Computed values

Ca2PbI6 (P-31m, trigonal) by PBEsol+D3(BJ) -> average volume per atom 37 Å³/atom
PdFe5B2 (Immm), no spin by r2SCAN meta-GGA -> electronic density of states near the Fermi level (within about 0.4 eV) 1.374 states/eV per atom, relative energy vs. the run started from ferromagnetic order 692.4 meV per Fe atom
CuGaSi2O6 (R3), -2% biaxial strain in the (0001) plane by HSE06 hybrid DFT -> theoretical Eg (direct) 2.806 eV, strain energy 13.08 meV per atom, average of the two in-plane principal stresses (tension taken as positive) -11.62 GPa
TiMoSi2C4 (P3m1, trigonal) by PET-OMat-S (machine-learned potential) -> incompressibility 188 GPa
CoCu5Pd3 (Imm2, orthorhombic), under 20 GPa pressure by TM (remark: doubtful: the cells may be in different spin or electronic states, so their differences needn't come from the stated change) -> electronic density of states near the Fermi level (within about 0.2 eV) 0.638 states/eV per atom, spin polarization near the Fermi level -51.54 %, largest atomic spin magnetic moment 1.731 Bohr magnetons
Br3F (Cmc21), at 2 GPa by sX-LDA -> theoretical bandgap 2.3 eV
AsSb2Te4 (R-3m, rhombohedral) by rVV10 -> average volume per atom 32 Å³/atom
Ba2ScSnO6 (P4/mmm, tetragonal), P4/mmm atomic arrangement with 67% mixed pairs by r2SCAN meta-GGA -> electronic density of states near the Fermi level (within about 0.4 eV) 0.724 states/eV per atom, ΔE vs. Fm-3m order 10.35 meV per atom
Mg3CrO6 (R3, rhombohedral) by DD-r²SCANH -> theoretical Eg (direct) 1.822 eV, median optical transition energy 3.277 eV
C9H5N (P-1), at 2 GPa by r²SCAN+D3(BJ) (remark: without LO-TO splitting) -> highest-frequency Γ mode without LO–TO splitting 3230 cm⁻¹
Ge3Si3N8 (R3), -1.5% uniaxial strain along [0001] by DFT-LDA -> electron effective mass 0.55 mₑ
C14H10In2Cl4O4 (P-1, triclinic) by HSE06+D3(BJ) (remark: doubtful) -> hole conductivity effective mass (directional harmonic mean) 5.202 mₑ